DFT results

Nb4Bi3Na8SbO24 (R3) was studied in r²SCAN, where its magnetic moment per atom equals 0.00 μ_B/atom. Within HSE06, Rh2CrGaO6 (C2/c) is found to have a magnetic moment per atom of 0.00 μ_B/atom. Zn2GeSe4 (I-4) was studied in r²SCAN+rVV10, where its magnetic moment per atom equals 0.00 μ_B/atom. Ba4GeP4 (P-43n) was studied in r²SCAN, where its magnetic moment per atom equals 0.00 μ_B/atom. Within HSE06, CaBePH (P4/nmm) is found to have a magnetic moment per atom of 0.00 μ_B/atom. Cr18Si5O33(CH3)5(BO3) (P3) was studied in r²SCAN+U+rVV10, where its magnetic moment per atom equals 0.00 μ_B/atom. Cu5Sc3 (P4/mmm) was studied in r²SCAN, where its magnetic moment per atom equals 0.00 μ_B/atom. V2Cr2AlLiO8 (C2221) was studied in r²SCAN+U, where its magnetic moment per atom equals 0.14 μ_B/atom. Within r²SCAN, Pt4SrP6 (P21/c) is found to have a magnetic moment per atom of 0.00 μ_B/atom. Within HSE06, α-quartz-type FePO4 is found to have a magnetic moment per atom of 0.00 μ_B/atom. Within r²SCAN, AlPt7 (P4/mbm) (remark: the magnetic order is undecided) is found to have a magnetic moment per atom of 0.07 μ_B/atom. Within r²SCAN, Al3NiFe3Mn (R-3m) is found to have a magnetic moment per atom of 0.71 μ_B/atom.